r2SCAN with HSE06 band edges gives a native O interstitial in Cd₂O₃Zn in Imm2 (in the growth that favours it most) a formation energy with Fermi level at valence band top (charge +1) of 1.77 eV, a formation energy with Fermi level at valence band top (charge 0) of 2.39 eV and a formation energy with Fermi level at valence band top (charge -1) of 4.58 eV.
r2SCAN+rVV10 with HSE06 band edges gives Cs on the Ac site in Ac₂Cs₂Se₆Zr in C2/m (in the growth that favours it most) (remark: further charges may be stable) a formation energy with Fermi level at valence band top (charge +2) of 1.04 eV, a formation energy with Fermi level at valence band top (charge +1) of 1.58 eV, a formation energy with Fermi level at valence band top (charge 0) of 1.99 eV, a formation energy with Fermi level at valence band top (charge -1) of 3.10 eV and a formation energy with Fermi level at valence band top (charge -2) of 4.05 eV.